r²SCAN gives Mg2Zr2CuAgAu2 (space group P-4m2, #115) a formation energy from the elements of -0.41 eV atom⁻¹.
r²SCAN+rVV10 predicts that C9H8ClCoN3O3 (space group Cc, #9) has a formation energy from the elements of -0.35 eV atom⁻¹.
r²SCAN predicts that Ti4GaAl5 (space group P4/m, #83) has a formation energy from the elements of -0.47 eV atom⁻¹.
r²SCAN predicts that Sr4PdAu2 (space group Cm, #8) has a formation energy from the elements of -0.65 eV atom⁻¹.
r²SCAN gives Na3Bi2NpS6 (space group C2/m, #12) a formation energy from the elements of -1.23 eV atom⁻¹.
r²SCAN+rVV10 gives Cs2TlInI6 (space group R-3, #148) a formation energy from the elements of -1.11 eV atom⁻¹.
r²SCAN gives Sr2CdZrS5 (space group Cmc21) a formation energy from the elements of -1.85 eV atom⁻¹.
r²SCAN gives NiIrGe2 (space group Pmn21, #31) a formation energy from the elements of -0.34 eV atom⁻¹.